Relaxed structures from a DFT study of BH3 adsorbed on Mo(110) precovered with 2.7 N(CH3)2 per nm²

They can include metastable forms and reference structures, such as a clean host or a free molecule. Learned potentials proposed many of the starting structures, and made any amorphous part.

A slab (BC6H21Mo64N3), relaxed in rev-vdW-DF2 with the first 32 atoms held:
95
Lattice="10.9074 0 0 -3.6358 10.2836 0 0 0 22.5" pbc="T T F"
Mo 0 0 6
Mo 2.727 0 6
Mo 5.454 0 6
Mo 8.181 0 6
Mo -0.909 2.571 6
Mo 1.818 2.571 6
Mo 4.545 2.571 6
Mo 7.272 2.571 6
Mo -1.818 5.142 6
Mo 0.909 5.142 6
Mo 3.636 5.142 6
Mo 6.363 5.142 6
Mo -2.727 7.713 6
Mo 0 7.713 6
Mo 2.727 7.713 6
Mo 5.454 7.713 6
Mo 0.909 1.285 8.226
Mo 3.636 1.285 8.226
Mo 6.363 1.285 8.226
Mo 9.089 1.285 8.226
Mo 0 3.856 8.226
Mo 2.727 3.856 8.226
Mo 5.454 3.856 8.226
Mo 8.181 3.856 8.226
Mo -0.909 6.427 8.226
Mo 1.818 6.427 8.226
Mo 4.545 6.427 8.226
Mo 7.272 6.427 8.226
Mo -1.818 8.998 8.226
Mo 0.909 8.998 8.226
Mo 3.636 8.998 8.226
Mo 6.363 8.998 8.226
Mo -0.899 2.572 10.448
Mo 4.568 2.555 10.446
Mo 9.077 5.143 10.442
Mo 2.723 0 10.46
Mo 5.447 0.012 10.472
Mo 8.175 0.017 10.478
Mo 1.836 2.555 10.464
Mo 7.264 2.564 10.484
Mo 3.64 5.143 10.487
Mo 6.345 5.149 10.473
Mo 0.902 5.154 10.465
Mo -2.716 7.687 10.452
Mo 0.003 7.703 10.49
Mo 2.754 7.707 10.454
Mo 5.453 7.718 10.454
Mo 7.271 10.281 10.476
Mo 2.701 3.824 12.546
Mo 8.199 3.891 12.549
Mo 0.963 9.001 12.549
Mo 0.811 1.326 12.648
Mo -0.019 3.845 12.562
Mo 7.326 6.458 12.565
Mo 3.665 8.932 12.577
Mo 6.354 8.992 12.577
Mo 9.048 1.216 12.708
Mo 3.685 1.256 12.668
Mo 6.366 1.377 12.71
Mo 5.495 3.891 12.688
Mo 1.793 6.364 12.7
Mo 4.468 6.386 12.7
Mo -0.879 6.49 12.697
Mo -1.802 9.012 12.652
B 2.184 0.398 14.215
N 5.016 5.155 14.45
N 7.707 1.247 14.464
N 0.456 6.403 14.463
H 1.165 1.104 14.571
H -1.615 9.489 14.623
H 3.253 0.926 14.652
H 7.907 3.355 14.812
H 0.301 4.272 14.784
H 3.081 4.283 14.789
H 6.983 5.993 14.764
H 0.697 8.518 14.805
H 3.848 9.398 14.769
C 7.622 0.063 15.334
C 3.947 4.696 15.348
C 0.308 5.233 15.344
C 6.077 5.675 15.326
C 7.805 2.401 15.37
C 0.556 7.567 15.359
H -0.634 5.292 15.922
H 5.719 6.547 15.905
H 4.914 10.213 15.924
H 6.763 0.148 16.028
H 8.689 2.309 16.031
H 6.898 2.494 15.999
H 4.313 3.896 16.021
H 6.426 4.902 16.039
H 3.555 5.528 15.966
H 1.423 7.457 16.039
H -0.36 7.693 15.967
H 1.151 5.158 16.059

A slab (BC6H21Mo64N3), relaxed in rev-vdW-DF2 with the first 32 atoms held:
95
Lattice="10.9074 0 0 -3.6358 10.2836 0 0 0 22.5" pbc="T T F"
Mo 0 0 6
Mo 2.727 0 6
Mo 5.454 0 6
Mo 8.181 0 6
Mo -0.909 2.571 6
Mo 1.818 2.571 6
Mo 4.545 2.571 6
Mo 7.272 2.571 6
Mo -1.818 5.142 6
Mo 0.909 5.142 6
Mo 3.636 5.142 6
Mo 6.363 5.142 6
Mo -2.727 7.713 6
Mo 0 7.713 6
Mo 2.727 7.713 6
Mo 5.454 7.713 6
Mo 0.909 1.285 8.226
Mo 3.636 1.285 8.226
Mo 6.363 1.285 8.226
Mo 9.089 1.285 8.226
Mo 0 3.856 8.226
Mo 2.727 3.856 8.226
Mo 5.454 3.856 8.226
Mo 8.181 3.856 8.226
Mo -0.909 6.427 8.226
Mo 1.818 6.427 8.226
Mo 4.545 6.427 8.226
Mo 7.272 6.427 8.226
Mo -1.818 8.998 8.226
Mo 0.909 8.998 8.226
Mo 3.636 8.998 8.226
Mo 6.363 8.998 8.226
Mo 4.552 2.577 10.445
Mo 8.182 7.696 10.433
Mo 4.552 10.274 10.438
Mo 2.738 0.001 10.475
Mo 5.447 0.021 10.457
Mo 1.835 2.567 10.464
Mo 7.29 2.572 10.47
Mo 9.983 2.577 10.474
Mo 0.916 5.136 10.457
Mo 3.608 5.142 10.466
Mo 6.362 5.146 10.487
Mo 9.077 5.163 10.458
Mo 0.011 7.714 10.492
Mo 2.721 7.703 10.483
Mo 5.467 7.7 10.471
Mo 7.269 10.279 10.471
Mo 0.857 1.336 12.639
Mo 6.346 1.257 12.557
Mo 5.412 3.82 12.553
Mo 0.034 3.888 12.563
Mo 2.712 3.903 12.603
Mo -0.968 6.426 12.575
Mo -1.804 8.976 12.628
Mo 3.655 9.026 12.553
Mo 6.35 9.052 12.564
Mo 3.647 1.232 12.652
Mo 9.12 1.332 12.704
Mo 8.129 3.81 12.698
Mo 7.273 6.351 12.686
Mo 1.907 6.452 12.717
Mo 4.582 6.489 12.702
Mo 0.915 8.927 12.698
B 2.19 0.346 14.207
N 5.959 6.507 14.45
N 8.601 2.556 14.465
N 1.366 7.68 14.469
H 3.275 0.864 14.623
H 1.183 1.065 14.569
H -1.621 9.442 14.616
H 6.072 8.658 14.722
H 6.619 1.754 14.777
H -0.349 3.386 14.814
H 5.782 4.407 14.834
H -0.609 6.851 14.769
H 3.31 8.519 14.816
C 7.532 2.048 15.341
C 0.278 7.207 15.339
C 6.119 7.701 15.294
C 9.675 3.007 15.368
C 5.907 5.366 15.376
C 2.433 8.131 15.375
H 7.085 7.681 15.832
H 7.878 1.166 15.913
H 10.043 2.177 16.001
H 9.313 3.823 16.023
H 6.841 5.285 15.967
H 0.622 6.367 15.972
H 2.803 7.297 16.005
H 5.303 7.779 16.04
H -0.098 8.02 15.992
H 2.071 8.943 16.037
H 7.201 2.821 16.062
H 5.053 5.465 16.075

A slab (BC6H21Mo64N3), relaxed in rev-vdW-DF2 with the first 32 atoms held:
95
Lattice="10.9074 0 0 -3.6358 10.2836 0 0 0 22.5" pbc="T T F"
Mo 0 0 6
Mo 2.727 0 6
Mo 5.454 0 6
Mo 8.181 0 6
Mo -0.909 2.571 6
Mo 1.818 2.571 6
Mo 4.545 2.571 6
Mo 7.272 2.571 6
Mo -1.818 5.142 6
Mo 0.909 5.142 6
Mo 3.636 5.142 6
Mo 6.363 5.142 6
Mo -2.727 7.713 6
Mo 0 7.713 6
Mo 2.727 7.713 6
Mo 5.454 7.713 6
Mo 0.909 1.285 8.226
Mo 3.636 1.285 8.226
Mo 6.363 1.285 8.226
Mo 9.089 1.285 8.226
Mo 0 3.856 8.226
Mo 2.727 3.856 8.226
Mo 5.454 3.856 8.226
Mo 8.181 3.856 8.226
Mo -0.909 6.427 8.226
Mo 1.818 6.427 8.226
Mo 4.545 6.427 8.226
Mo 7.272 6.427 8.226
Mo -1.818 8.998 8.226
Mo 0.909 8.998 8.226
Mo 3.636 8.998 8.226
Mo 6.363 8.998 8.226
Mo 2.71 7.741 10.446
Mo 1.801 2.581 10.464
Mo 4.532 2.568 10.45
Mo 7.264 2.587 10.468
Mo 9.976 2.576 10.456
Mo -1.798 5.134 10.464
Mo 0.911 5.133 10.459
Mo 3.635 5.144 10.474
Mo 6.368 5.125 10.464
Mo 0.001 7.727 10.49
Mo 5.44 7.73 10.471
Mo 8.162 7.729 10.458
Mo -3.614 10.276 10.467
Mo -0.901 10.27 10.476
Mo 1.836 10.27 10.461
Mo 4.558 10.27 10.472
Mo 6.36 1.266 12.548
Mo 4.545 6.413 12.55
Mo 7.279 6.455 12.55
Mo 0.919 1.285 12.577
Mo 3.634 1.296 12.568
Mo 9.113 1.308 12.557
Mo 2.822 3.809 12.648
Mo -0.953 6.432 12.55
Mo 1.789 6.43 12.638
Mo 8.167 3.802 12.698
Mo -0.029 3.876 12.672
Mo 5.495 3.921 12.703
Mo 0.91 8.937 12.716
Mo 6.364 8.947 12.71
Mo 3.619 9.047 12.694
Mo -1.829 9.066 12.717
B 1.462 4.765 14.213
N 4.973 8.969 14.44
N 6.83 3.866 14.46
N -0.47 9.008 14.457
H 2.483 4.057 14.566
H 0.389 4.24 14.647
H 1.629 5.953 14.625
H 4.763 6.84 14.747
H 8.835 0.794 14.801
H 3.328 0.853 14.791
H 6.575 1.753 14.785
H 7.079 5.98 14.79
H -0.685 6.885 14.789
C 6.707 2.701 15.348
C -0.576 7.839 15.347
C 4.848 7.794 15.313
C 5.064 10.122 15.348
C -0.399 10.178 15.347
C 6.958 5.028 15.35
H 3.942 7.87 15.945
H 7.611 2.576 15.976
H 5.826 2.808 16.009
H 7.848 4.924 16.001
H 6.062 5.145 15.991
H 0.326 7.726 15.979
H 5.734 7.684 15.97
H -1.464 7.932 16.002
H 5.933 10.015 16.026
H 0.476 10.105 16.021
H 4.147 10.228 15.96
H -1.317 10.273 15.96

A slab (BC6H21Mo64N3), relaxed in rev-vdW-DF2 with the first 32 atoms held:
95
Lattice="10.9074 0 0 -3.6358 10.2836 0 0 0 22.5" pbc="T T F"
Mo 0 0 6
Mo 2.727 0 6
Mo 5.454 0 6
Mo 8.181 0 6
Mo -0.909 2.571 6
Mo 1.818 2.571 6
Mo 4.545 2.571 6
Mo 7.272 2.571 6
Mo -1.818 5.142 6
Mo 0.909 5.142 6
Mo 3.636 5.142 6
Mo 6.363 5.142 6
Mo -2.727 7.713 6
Mo 0 7.713 6
Mo 2.727 7.713 6
Mo 5.454 7.713 6
Mo 0.909 1.285 8.226
Mo 3.636 1.285 8.226
Mo 6.363 1.285 8.226
Mo 9.089 1.285 8.226
Mo 0 3.856 8.226
Mo 2.727 3.856 8.226
Mo 5.454 3.856 8.226
Mo 8.181 3.856 8.226
Mo -0.909 6.427 8.226
Mo 1.818 6.427 8.226
Mo 4.545 6.427 8.226
Mo 7.272 6.427 8.226
Mo -1.818 8.998 8.226
Mo 0.909 8.998 8.226
Mo 3.636 8.998 8.226
Mo 6.363 8.998 8.226
Mo 2.723 0 10.447
Mo 1.818 2.537 10.432
Mo 3.646 5.135 10.441
Mo 5.482 7.715 10.416
Mo 5.445 0.02 10.463
Mo 8.181 0.01 10.484
Mo 10.891 0.01 10.466
Mo 4.552 2.564 10.494
Mo 7.287 2.58 10.466
Mo 9.99 2.579 10.452
Mo 0.911 5.148 10.484
Mo 6.355 5.15 10.474
Mo 9.081 5.159 10.479
Mo 0.017 7.702 10.457
Mo 2.734 7.701 10.464
Mo 8.177 7.707 10.483
Mo -1.804 9.033 12.55
Mo 3.622 8.966 12.537
Mo 0.956 1.312 12.557
Mo 2.744 3.847 12.62
Mo 8.197 3.799 12.581
Mo -0.008 3.855 12.578
Mo 5.445 3.91 12.636
Mo 4.598 6.434 12.618
Mo 0.901 8.97 12.56
Mo 6.315 1.227 12.703
Mo 3.657 1.343 12.709
Mo 9.009 1.255 12.694
Mo -0.915 6.357 12.71
Mo 1.764 6.442 12.657
Mo 7.266 6.527 12.705
Mo 6.404 9.043 12.69
H 3.434 6.446 14.169
B 3.735 5.108 14.295
N 9.566 0.03 14.447
H 2.56 4.521 14.39
N 8.624 6.403 14.447
N 4.991 1.12 14.469
H 1.171 9.238 14.69
H 0.631 0.862 14.755
H 8.438 4.27 14.766
H -2.103 8.519 14.788
H 3.992 9.458 14.793
H 5.338 3.179 14.943
C 10.628 0.556 15.319
C 8.53 5.227 15.326
C -2.197 7.564 15.347
C 1.174 10.19 15.277
C 5.102 2.223 15.44
H 4.126 5.05 15.441
C 4.858 9.869 15.35
H 0.223 10.229 15.84
H 10.274 1.438 15.885
H 8.109 0.428 15.96
H 4.161 2.372 16.002
H -1.47 5.119 15.952
H 7.643 5.301 15.985
H -1.314 7.482 16.011
H 7.8 7.654 15.972
H 5.219 9.073 16.03
H 2.003 10.061 16
H 7.335 10.074 16.042
H 5.918 2.014 16.159

A slab (BC6H21Mo64N3), relaxed in rev-vdW-DF2 with the first 32 atoms held:
95
Lattice="10.9074 0 0 -3.6358 10.2836 0 0 0 22.5" pbc="T T F"
Mo 0 0 6
Mo 2.727 0 6
Mo 5.454 0 6
Mo 8.181 0 6
Mo -0.909 2.571 6
Mo 1.818 2.571 6
Mo 4.545 2.571 6
Mo 7.272 2.571 6
Mo -1.818 5.142 6
Mo 0.909 5.142 6
Mo 3.636 5.142 6
Mo 6.363 5.142 6
Mo -2.727 7.713 6
Mo 0 7.713 6
Mo 2.727 7.713 6
Mo 5.454 7.713 6
Mo 0.909 1.285 8.226
Mo 3.636 1.285 8.226
Mo 6.363 1.285 8.226
Mo 9.089 1.285 8.226
Mo 0 3.856 8.226
Mo 2.727 3.856 8.226
Mo 5.454 3.856 8.226
Mo 8.181 3.856 8.226
Mo -0.909 6.427 8.226
Mo 1.818 6.427 8.226
Mo 4.545 6.427 8.226
Mo 7.272 6.427 8.226
Mo -1.818 8.998 8.226
Mo 0.909 8.998 8.226
Mo 3.636 8.998 8.226
Mo 6.363 8.998 8.226
Mo -0.897 2.565 10.432
Mo 6.368 5.125 10.437
Mo 3.633 5.154 10.442
Mo 0.003 7.731 10.45
Mo 2.72 7.699 10.442
Mo -0.001 0.022 10.463
Mo 1.824 2.576 10.485
Mo 4.528 2.572 10.473
Mo 7.293 2.564 10.462
Mo -1.816 5.142 10.484
Mo 0.906 5.144 10.485
Mo 5.465 7.715 10.487
Mo 8.177 7.71 10.482
Mo -0.906 10.273 10.456
Mo 1.813 10.277 10.477
Mo 4.551 10.278 10.475
Mo 9.122 1.224 12.65
Mo 0.873 1.306 12.568
Mo 6.308 1.338 12.639
Mo 5.464 3.889 12.565
Mo 8.155 3.878 12.558
Mo 1.842 6.424 12.562
Mo 4.534 6.408 12.561
Mo -1.77 8.975 12.571
Mo 0.888 9.034 12.603
Mo 3.631 8.988 12.64
Mo 3.671 1.315 12.709
Mo 2.694 3.816 12.696
Mo 0.023 3.884 12.677
Mo -0.931 6.39 12.687
Mo 7.299 6.468 12.7
Mo 6.369 8.937 12.689
B 7.654 0.364 14.206
N -0.478 5.117 14.447
N 3.141 2.553 14.462
N 6.854 7.72 14.47
H 8.736 0.888 14.624
H 6.65 1.089 14.565
H 3.838 9.463 14.62
H 8.442 4.314 14.745
H 1.153 1.746 14.754
H 5.091 3.384 14.831
H 1.491 5.919 14.796
H 4.883 6.925 14.819
H -2.061 8.499 14.774
C 2.063 2.043 15.324
C -1.558 4.624 15.314
C 0.585 5.589 15.349
C 7.93 8.218 15.341
C 4.207 2.997 15.378
C 5.773 7.291 15.373
H 2.404 1.163 15.902
H -1.223 3.753 15.908
H 7.597 9.104 15.914
H 4.575 2.161 16.004
H 1.716 2.818 16.037
H 3.838 3.805 16.039
H 0.924 4.785 16.032
H -1.911 5.41 16.011
H 0.233 6.442 15.961
H 6.119 6.472 16.032
H 5.415 8.129 16.003
H 8.259 7.441 16.06

A slab (C6H18Mo64N3), relaxed in rev-vdW-DF2 with the first 32 atoms held:
91
Lattice="10.9074 0 0 -3.6358 10.2836 0 0 0 22.5" pbc="T T F"
Mo 0 0 6
Mo 2.727 0 6
Mo 5.454 0 6
Mo 8.181 0 6
Mo -0.909 2.571 6
Mo 1.818 2.571 6
Mo 4.545 2.571 6
Mo 7.272 2.571 6
Mo -1.818 5.142 6
Mo 0.909 5.142 6
Mo 3.636 5.142 6
Mo 6.363 5.142 6
Mo -2.727 7.713 6
Mo 0 7.713 6
Mo 2.727 7.713 6
Mo 5.454 7.713 6
Mo 0.909 1.285 8.226
Mo 3.636 1.285 8.226
Mo 6.363 1.285 8.226
Mo 9.089 1.285 8.226
Mo 0 3.856 8.226
Mo 2.727 3.856 8.226
Mo 5.454 3.856 8.226
Mo 8.181 3.856 8.226
Mo -0.909 6.427 8.226
Mo 1.818 6.427 8.226
Mo 4.545 6.427 8.226
Mo 7.272 6.427 8.226
Mo -1.818 8.998 8.226
Mo 0.909 8.998 8.226
Mo 3.636 8.998 8.226
Mo 6.363 8.998 8.226
Mo -2.723 7.71 10.444
Mo 4.549 10.275 10.444
Mo 5.446 0.01 10.455
Mo 10.897 0.009 10.461
Mo 1.819 2.568 10.454
Mo 4.539 2.571 10.451
Mo 7.286 2.568 10.468
Mo 9.985 2.577 10.479
Mo 0.915 5.14 10.466
Mo 3.613 5.145 10.455
Mo 6.364 5.148 10.479
Mo 9.077 5.161 10.461
Mo 0.016 7.71 10.483
Mo 2.723 7.703 10.487
Mo 5.466 7.698 10.465
Mo -0.897 10.281 10.465
Mo 5.414 3.824 12.549
Mo 3.668 9.023 12.55
Mo 0.942 1.29 12.596
Mo 3.618 1.252 12.608
Mo 6.326 1.262 12.556
Mo 0.047 3.865 12.561
Mo 2.718 3.888 12.608
Mo -0.989 6.439 12.577
Mo -1.818 8.998 12.587
Mo 6.372 9.057 12.563
Mo 9.14 1.331 12.687
Mo 8.134 3.809 12.695
Mo 7.267 6.341 12.696
Mo 1.912 6.45 12.707
Mo 4.573 6.485 12.702
Mo 0.845 8.962 12.704
N 1.346 7.695 14.445
N 8.629 2.55 14.453
N 5.937 6.465 14.454
H 6.655 1.738 14.778
H -0.328 3.408 14.791
H 5.763 4.355 14.814
H -0.599 6.795 14.759
H 3.276 8.574 14.793
H 6.059 8.603 14.756
C 7.572 2.029 15.336
C 9.715 2.989 15.346
C 0.264 7.215 15.321
C 6.078 7.645 15.321
C 2.404 8.17 15.35
C 5.882 5.31 15.364
H 7.927 1.142 15.894
H 10.115 2.145 15.941
H 7.029 7.609 15.884
H -0.152 8.038 15.933
H 9.355 3.775 16.04
H 6.814 5.224 15.959
H 0.632 6.414 15.991
H 2.79 7.346 15.982
H 5.243 7.713 16.047
H 2.027 8.978 16.006
H 7.246 2.793 16.068
H 5.024 5.397 16.059
